First-principles data

Calculations on a free-standing (011) slab of polar orthorhombic (Pca21) ZrO2 with 8 cation layers (polar axis c, with 1 × (O replaced by NH) on each face per 38 Å² cell, faces named by its polarization as cut) with r2SCAN+rVV10 (remark: not checked against measurements; the film left that phase as it relaxed, and what it became depends on the search) yield an interlayer spacing between cation layers 1 and 2 (numbered from the positively polarized surface) of 1.173 angstrom, an interlayer spacing between cation layers 2 and 3 (numbered from the positively polarized surface) of 2.489 angstrom, an interlayer spacing between cation layers 3 and 4 (numbered from the positively polarized surface) of 1.288 angstrom, an interlayer spacing between cation layers 4 and 5 (numbered from the positively polarized surface) of 2.406 angstrom, an interlayer spacing between cation layers 5 and 6 (numbered from the positively polarized surface) of 1.288 angstrom and an interlayer spacing between cation layers 6 and 7 (numbered from the positively polarized surface) of 2.489 angstrom.
With ωB97M-V//r2SCAN+rVV10, we obtain for the ligand transfer O* + SF4 → O-SF3* + F*, which hands F to a top In atom (originally bonded to 5 O) on adsorbate-free In2O3(111) (bixbyite) (1.78 nm² cell) (remark: not checked against measurements; a lower path may exist; other bonds change too; the ligand ends on another atom) an activation energy of the reverse reaction of 1.98 eV.
Calculations on a fluorine–vacancy defect pair (F(N)–V(Ga)) in wurtzite GaN (charge +2, spin 3/2, about Cs symmetry, nucleus: N with 4 Ga at 1.94 to 1.96 Å, 2.98 Å from the atom with the most spin, mean of 2 alike) with DD-PBE0 on HSE06 geometries (remark: a state with opposed spins is lower; the ground state is unsure) yield an a_iso(¹⁴N) of 1.54 MHz, a ¹⁴N anisotropic hyperfine constant b (A∥ = a + 2b) of 0.88 MHz, an e²Qq/h (¹⁴N) of 0.16 MHz and a Voronoi spin population of the atom of 0.047 electrons.
With RPBE//rev-vdW-DF2, we obtain for the reaction Mo(CH3)Cl3* → MoCl3* + CH3* on Mo(110) (remark: a bond is so stretched that an adsorbate may be little more than its pieces; further bonds break past the saddle) an activation barrier relative to the adsorbed reactant of 0.25 eV.
With r2SCAN, we obtain for a Ga atom (bonded to 3 O; to 4 O without the defect; 2.52 Å from the defect) at an O vacancy (charge +2; the missing O was bonded to 2 Ga and 2 Zn; nearest metals Ga at 2.5 Å, Zn at 2.6 Å, Zn at 3.0 Å, Ga at 3.1 Å and Zn at 3.1 Å) in a-Ga-Zn-O (cation ratio Ga:Zn = 1:1) (remark: such values missed their lab check; a learned potential made the glass) a ⁷¹Ga C_Q of 61.3 MHz and a quadrupole asymmetry parameter η of 0.46.
Calculations on the aqueous wet-etch step in which HF breaks the Ge-H bond of GeH(GeH3)2-H (a cluster model for germanium) (6 further explicit waters, etchant at 1 mol/L, direct path with no adduct) with LC-ωPBE-D3(BJ)/SMD//B3LYP-D4 (remark: this method missed its lab check; ωB97M-V's barriers for Ge and SiGe are far above those from measured etch rates) yield an effective activation Gibbs energy at 25 °C (maximum rise above the lowest preceding minimum, reactants included) of 141.2 kJ mol⁻¹ and a base-10 logarithm of the per-bond Eyring rate in s⁻¹ at 25 °C and an etchant concentration of 1 mol L⁻¹ of -12.0.
With HSE06, we obtain for indium on the aluminum site (In(Al)) in zincblende AlP in F-43m (with the pure elements as reservoirs) (remark: not checked against measurements) a defect formation energy at mid-gap of 0.92 eV, a most stable charge state with the Fermi level at midgap of 0.00 e and an E_form at the VBM (q = 0) of 0.92 eV.
With r2SCAN+rVV10, we obtain for the reaction La-O + NH3 → La-NH2 + H-O of one molecule with one La-O bond in LaAlO3 in non-crystalline form (at one 2.45 Å bond picked as typical, with the attacked La bonded to 6 O, and the leaving O to 1 Al and 3 La at angles of 99°, 112° and 121° to the bond) (remark: not checked against measurements; a learned potential made the glass; other bonds change too; the search is unsure in glasses with a metal) an encounter complex energy relative to the infinitely separated molecule and glass of 1.72 eV.